Calculated properties

Task: estimate the DFT (PBE) result for a neutral Te vacancy (next to 3 Sc) in ScSbSeTe2 (R3m) (under -1% of biaxial strain in the (0001) plane (on the ordered crystal's own axes), 35-atom cell, from the pure elements) (remark: doubtful: it includes the strain energy of another functional's geometry).
Answer: E_form 2.54 eV